Computed values

We ran DFT (r2SCAN) on Y₂MgSn (No. 123) and found that its partial DOS of Y 4d states at E_F per eV and Y atom is 0.83, its partial DOS of Sn 5s states at E_F per eV and Sn atom is 0.015 and its partial DOS of Sn 5p states at E_F per eV and Sn atom is 0.19.

When Ta₄NiGa (No. 124) is calculated with DFT (r2SCAN), the partial DOS of Ta 5d states at E_F per eV and Ta atom is 0.59, the partial DOS of Ni 3d states at E_F per eV and Ni atom is 0.31, the partial DOS of Ga 4s states at E_F per eV and Ga atom is 0.009 and the partial DOS of Ga 4p states at E_F per eV and Ga atom is 0.057.

We ran r2SCAN+rVV10 on Y4AuTe2Se (P2/m) and found that its partial DOS of Y 4d states at E_F per eV and Y atom is 0.86, its partial DOS of Au 5d states at E_F per eV and Au atom is 0.066, its partial DOS of Te 5s states at E_F per eV and Te atom is 0.005, its partial DOS of Te 5p states at E_F per eV and Te atom is 0.12 and its partial DOS of Se 4p states at E_F per eV and Se atom is 0.049.

When Zr₅Sb₃As (No. 193) is calculated with DFT (r2SCAN), the partial DOS of Zr 4d states at E_F per eV and Zr atom is 0.90, the partial DOS of Sb 5s states at E_F per eV and Sb atom is 0.022, the partial DOS of Sb 5p states at E_F per eV and Sb atom is 0.16, the partial DOS of As 4s states at E_F per eV and As atom is 0.011 and the partial DOS of As 4p states at E_F per eV and As atom is 0.30.